Calculated properties

formula  system  method  average Nb–O(ligand) bond length [Å]  average niobium–oxo bond length [Å]  mean Nb–O(hydroxo) distance [Å]  mean Nb–O(H2O) bond length [Å]  number of solute–H···OH₂ hydrogen bonds to the outer waters  n<sub>HB</sub> accepted from outer-shell waters
neutral complex [NbO(O<sub>2</sub>)(OH)(H<sub>2</sub>O)<sub>3</sub>] in water  pentagonal bipyramidal, singlet, ligand bound by 2 O; ligand, in any protonation state: peroxide  B3LYP-D4/C-PCM with 12 explicit outer waters  2.018  1.761  2.015  2.248  6  6